DFT results

compound & space group & system & method & result \\
\hline
hexagonal HfGa & P6̄m2 & - & PET-OMat-S (machine-learned potential) & formation energy -0.3 eV/atom \\
Cd2HgSeTe2 & P3m1 & neutral Hg-on-Se antisite, 24-atom cell & HSEsol & calculated widest gap near the Fermi level 0.345 eV; calculated gap between filled and empty levels 0.059 eV \\
tetragonal HfGeO₄ (hafnium germanate) & I4₁/a & (001) surface, 7.9 Å film & PBEsol & mean distance to the nearest neighbour 1.845 Å; distance between the film's outermost nuclei 7.038 Å; shortest distance between two atoms 1.793 Å \\
Al2GaPAs2 & P1 & - & PBE+D3 & hole mass (harmonic mean over directions) 0.233 m_e \\
orthorhombic PbBr₂ (lead bromide) & Cmce & atomically thin sheet, 2 layers & LDA & ionization potential 7.1 eV \\
tetragonal BaAg₂O₂ & I4₁/amd & neutral interstitial Ag (Agᵢ), 30-atom cell & PBEsol+D3(BJ) & calculated widest gap near the Fermi level 1.041 eV; calculated gap between filled and empty levels 0.000 eV \\
trigonal Sn₃SiGe₃C & P3m1 & - & LDA & calculated band gap 0.0 eV \\
tetragonal CdZnO₂ & P4/mmm & neutral O-site vacancy (V_{O}) (next to 4 Cd and 2 Zn), 32-atom cell, from the pure elements & MACE-MPA-0 (machine-learned potential) & formation energy 3.3 eV \\